Calculated properties

Q: What does r2SCAN give for LaYAl2 in P4/mmm (remark: doubtful)?
A: The avg. Fermi velocity vF is 4.848 10⁵ m/s.